Calculated properties

AuSnBi (F-43m) / rVV10 / formation energy -0.1 eV/atom
Rh2Cu7 (P-31m) / SevenNet-l3i5 (machine-learned potential) / K0 155 GPa
CoRu2Ni3GeSi5 (P4mm) / DFT (r2SCAN) / electronic density of states near the Fermi level (within about 0.4 eV) 0.454 states/eV per atom
Ta2Ni3 (P4/nmm) / DFT-LDA / formation energy -0.3 eV/atom